First-principles data

[Bi(C6H5O2)(H2O)6]²⁺(aq), distorted pentagonal bipyramidal, singlet, ligand bound by 1 phenolic O, protonated at phenolic O; ligand, in any protonation state: catecholate / ωB97M-V/SMD//B3LYP-D4 with no outer waters / highest occupied MO energy -8.356 eV / lowest unoccupied MO energy (orbital may be spatially diffuse) 0.468 eV / solvation energy from a continuum solvent model -878.5 kJ mol⁻¹ / dipole moment relative to the centre of mass 5.55 D
[Cr(C3H2O4)2(H2O)2]⁻ in aqueous solution, octahedral, quartet, ligand bound by 4 carboxyl O; ligand, in any protonation state: malonate / ωB97M-V/SMD//B3LYP-D4 with no outer waters / highest occupied MO energy -10.000 eV / lowest unoccupied MO energy (orbital may be spatially diffuse) 0.627 eV / solvation energy from a continuum solvent model -373.7 kJ mol⁻¹ / dipole moment relative to the centre of mass 15.68 D
aqueous [B(C2H3O2)2(OH)(H2O)], tetrahedral, singlet, ligand bound by 2 carboxyl O; ligand, in any protonation state: acetate / ωB97M-V/SMD//B3LYP-D4 with no outer waters / highest occupied MO energy -10.603 eV / lowest unoccupied MO energy (orbital may be spatially diffuse) 0.714 eV / solvation energy from a continuum solvent model -67.4 kJ mol⁻¹ / μ 3.83 D
[Pb(HPO4)(H2O)4] in water, roughly square pyramidal, singlet, ligand bound by 1 phosphoryl O, protonated at phosphoryl O; ligand, in any protonation state: phosphate / ωB97M-V/SMD//B3LYP-D4 with no outer waters / highest occupied MO energy -9.822 eV / lowest unoccupied MO energy (orbital may be spatially diffuse) 0.685 eV / solvation energy from a continuum solvent model -240.5 kJ mol⁻¹ / μ 18.12 D
[Ge(C6H4O2)2(OH)2]²⁻ in aqueous solution, octahedral, singlet, ligand bound by 4 phenolic O; ligand, in any protonation state: catecholate / ωB97M-V/SMD//B3LYP-D4 with no outer waters / highest occupied MO energy -7.393 eV / lowest unoccupied MO energy (orbital may be spatially diffuse) 0.960 eV / solvation energy from a continuum solvent model -747.8 kJ mol⁻¹ / dipole moment relative to the centre of mass 8.26 D
[Sr(C10H12N2O8)(H2O)3]²⁻ in aqueous solution, tricapped trigonal prismatic, singlet, ligand bound by 2 amine N and 4 carboxyl O; ligand, in any protonation state: ethylenediaminetetraacetate / ωB97M-V/SMD//B3LYP-D4 with no outer waters / highest occupied MO energy -8.997 eV / lowest unoccupied MO energy (orbital may be spatially diffuse) 0.664 eV / solvation energy from a continuum solvent model -832.2 kJ mol⁻¹ / dipole moment relative to the centre of mass 14.56 D
aqueous [Ca(C6H4O2)(OH)(H2O)5]⁻, distorted dodecahedral, singlet, ligand bound by 2 phenolic O; ligand, in any protonation state: catecholate / ωB97M-V/SMD//B3LYP-D4 with no outer waters / highest occupied MO energy -6.977 eV / lowest unoccupied MO energy (orbital may be spatially diffuse) 0.615 eV / solvation energy from a continuum solvent model -297.8 kJ mol⁻¹ / dipole moment relative to the centre of mass 7.40 D
aqueous [Sr(SO4)(OH)(H2O)5]⁻, capped trigonal prismatic, singlet, ligand bound by 1 sulfuryl O; ligand, in any protonation state: sulfate / ωB97M-V/SMD//B3LYP-D4 with no outer waters / highest occupied MO energy -9.763 eV / lowest unoccupied MO energy (orbital may be spatially diffuse) 0.469 eV / solvation energy from a continuum solvent model -421.1 kJ mol⁻¹ / dipole moment relative to the centre of mass 20.97 D
aqueous [Ce(C2H7O7P2)(H2O)6]²⁺, square antiprismatic, doublet, ligand bound by 2 phosphoryl O, protonated at alcohol O and phosphoryl O ×3; ligand, in any protonation state: 1-hydroxyethane-1,1-diphosphonate / ωB97M-V/SMD//B3LYP-D4 with no outer waters / highest occupied MO energy -9.085 eV / lowest unoccupied MO energy (orbital may be spatially diffuse) 0.273 eV / solvation energy from a continuum solvent model -919.2 kJ mol⁻¹ / dipole moment relative to the centre of mass 22.35 D
[Pb(C2O4)(OH)(H2O)]⁻ in aqueous solution, distorted seesaw, singlet, ligand bound by 2 carboxyl O; ligand, in any protonation state: oxalate / ωB97M-V/SMD//B3LYP-D4 with no outer waters / highest occupied MO energy -9.469 eV / lowest unoccupied MO energy (orbital may be spatially diffuse) 0.868 eV / solvation energy from a continuum solvent model -366.3 kJ mol⁻¹ / dipole moment relative to the centre of mass 22.49 D
[Y(C5H7O2)(OH)(H2O)5]⁺ in aqueous solution, square antiprismatic, singlet, ligand bound by 2 carbonyl O; ligand, in any protonation state: acetylacetonate / ωB97M-V/SMD//B3LYP-D4 with no outer waters / highest occupied MO energy -8.746 eV / lowest unoccupied MO energy (orbital may be spatially diffuse) 0.461 eV / solvation energy from a continuum solvent model -326.7 kJ mol⁻¹ / dipole moment relative to the centre of mass 8.19 D
aqueous [RuO2(C3H3O4)(OH)(H2O)], trigonal bipyramidal, triplet, ligand bound by 1 carboxyl O, protonated at carboxyl O; ligand, in any protonation state: malonate / ωB97M-V/SMD//B3LYP-D4 with no outer waters / highest occupied MO energy -10.336 eV / lowest unoccupied MO energy (orbital may be spatially diffuse) -2.194 eV / solvation energy from a continuum solvent model -135.3 kJ mol⁻¹ / μ 14.77 D
[Bi(H3SiO4)(OH)(H2O)5]⁺ in aqueous solution, distorted pentagonal bipyramidal, singlet, ligand bound by 1 O, protonated at O ×3; ligand, in any protonation state: silicate / ωB97M-V/SMD//B3LYP-D4 with no outer waters / highest occupied MO energy -10.262 eV / lowest unoccupied MO energy (orbital may be spatially diffuse) 0.514 eV / solvation energy from a continuum solvent model -386.5 kJ mol⁻¹ / dipole moment relative to the centre of mass 12.46 D
[Ru(NO3)2(H2O)4] in water, octahedral, singlet, ligand bound by 2 O; ligand, in any protonation state: nitrate / ωB97M-V/SMD//B3LYP-D4 with no outer waters / highest occupied MO energy -8.028 eV / lowest unoccupied MO energy (orbital may be spatially diffuse) 0.580 eV / solvation energy from a continuum solvent model -159.9 kJ mol⁻¹ / μ 16.80 D
[VOF(OH)(H2O)3] in water, distorted octahedral geometry, doublet spin state / ωB97M-V/SMD//B3LYP-D4 with no outer waters / highest occupied MO energy -9.467 eV / lowest unoccupied MO energy (orbital may be spatially diffuse) 0.588 eV / solvation energy from a continuum solvent model -173.5 kJ mol⁻¹ / μ 10.49 D
[Ir(C2H7NO)(H2O)4]³⁺ in aqueous solution, octahedral, singlet, ligand bound by 1 alcohol OH and 1 amine N, protonated at coordinated alcohol O; ligand, in any protonation state: ethanolamine / ωB97M-V/SMD//B3LYP-D4 with no outer waters / highest occupied MO energy -10.565 eV / lowest unoccupied MO energy (orbital may be spatially diffuse) 0.287 eV / solvation energy from a continuum solvent model -1884.0 kJ mol⁻¹ / dipole moment relative to the centre of mass 3.42 D
[Sc(NH2O)(H2O)5]²⁺(aq), distorted pentagonal bipyramidal, singlet, ligand bound by 1 O on N and 1 amine N; ligand, in any protonation state: hydroxylamine / ωB97M-V/SMD//B3LYP-D4 with no outer waters / highest occupied MO energy -9.982 eV / lowest unoccupied MO energy (orbital may be spatially diffuse) 0.369 eV / solvation energy from a continuum solvent model -900.3 kJ mol⁻¹ / dipole moment relative to the centre of mass 9.35 D
[V(H2PO4)(H2O)5]²⁺(aq), octahedral, triplet, ligand bound by 1 phosphoryl O, protonated at phosphoryl O ×2; ligand, in any protonation state: phosphate / ωB97M-V/SMD//B3LYP-D4 with no outer waters / highest occupied MO energy -10.688 eV / lowest unoccupied MO energy (orbital may be spatially diffuse) -1.062 eV / solvation energy from a continuum solvent model -964.2 kJ mol⁻¹ / dipole moment relative to the centre of mass 18.76 D